am-InGaZnO4, In atom (bonded to 6 O at 2.09 to 2.29 Å), defect-free, quenched sample 2 | r²SCAN with semicore states (remark: such values missed their lab check, which had only other elements; a learned potential made the glass) | quadrupole coupling constant C_Q of ¹¹⁵In: 215 MHz